Simulation summary

LAK on r2SCAN geometries predicts that a Ga atom (neighbours O at 1.82, 1.82, 1.84 and 1.91 Å; nearest metal Zn at 2.99 Å; 4.48 Å from the defect) at an O vacancy (charge +1; the missing O was bonded to 1 In and 3 Zn; nearest metals In at 1.8 Å, Zn at 2.2 Å, Zn at 2.4 Å, Zn at 2.5 Å and Ga at 3.5 Å) in InGaZnO₄ (amorphous, quench rate = 270 K/ps) (remark: not checked against measurements; a learned potential made the glass; it may ionize in a larger cell; the isotropic part lacks core polarization; this form is never the stable one in HSE06) has an isotropic ⁶⁹Ga hyperfine coupling of 121 MHz, a principal ⁶⁹Ga hyperfine value (smallest in size) of 116 MHz, a principal ⁶⁹Ga hyperfine value (middle in size) of 117 MHz and a principal ⁶⁹Ga hyperfine value (largest in size) of 129 MHz.
HSE06 on r2SCAN geometries gives a Ga atom (neighbours O at 1.84, 1.86, 1.86 and 1.86 Å; nearest metal Ga at 2.75 Å; 4.21 Å from the defect) at an O vacancy holding one H (charge 0; as H on metal; the missing O was bonded to 3 Ga; nearest metals Ga at 1.6 Å, Ga at 1.7 Å, Ga at 1.9 Å, Zn at 3.2 Å and Ga at 3.3 Å) in amorphous gallium-zinc oxide (5:1 Ga:Zn) (remark: not checked against measurements; a learned potential made the glass; this method's Ga and In couplings were 30 to 70% too small in two measured radicals; the isotropic part lacks core polarization; this form is never the stable one in HSE06) an isotropic ⁶⁹Ga hyperfine coupling of 62.6 MHz, a principal ⁶⁹Ga hyperfine value (smallest in size) of 60.4 MHz, a principal ⁶⁹Ga hyperfine value (middle in size) of 60.5 MHz and a principal ⁶⁹Ga hyperfine value (largest in size) of 67.0 MHz.